GGA-PBEsol run on Ag1 Li1 S2 (#58) finished: lowest optical phonon frequency at Γ (imaginary shown as negative) = 46.39 cm-1
PBE+D3(BJ) run on In1 La1 Te3 (#156) finished: lowest optical phonon frequency at Γ (imaginary shown as negative) = 24.01 cm-1
SevenNet-l3i5 (machine-learned potential) run on Pd1 Pt1 Si1 (#189) finished: lowest optical phonon frequency at Γ (imaginary shown as negative) = 34.44 cm-1
r2SCAN+D3(BJ) run on tetragonal BaTiO3, +2.4% biaxial strain parallel to (100) finished: lowest optical phonon frequency at Γ (imaginary shown as negative) = -226.4 cm-1
GGA-PBEsol run on Pt1 Te2, two-dimensional crystal, in-plane strain: +1%, biaxial finished: lowest optical phonon frequency at Γ (imaginary shown as negative) = 130.7 cm-1
MEAM (force field) run on Co1 Fe2 Mn1 (#187) finished: lowest optical phonon frequency at Γ (imaginary shown as negative) = 85.09 cm-1
PET-OMAD-S+D3(BJ) (machine-learned potential) run on ordered Ba0.5Sr0.5TiO3 (#225) finished: lowest optical phonon frequency at Γ (imaginary shown as negative) = -68.33 cm-1
GGA-PBEsol run on spinel ZnIn2O4 (#227) finished: lowest optical phonon frequency at Γ (imaginary shown as negative) = 75.94 cm-1, Δn (ne − no) = 0.000